Simulation summary

r2SCAN shifted to the HSE06 gap gives K3TbGe3O8(OH)2 (space group No. 62) a refractive index na at 589 nm of 1.67, an index of refraction for b-polarized light (589 nm) of 1.63 and a n (E ∥ c, λ = 589 nm) of 1.65.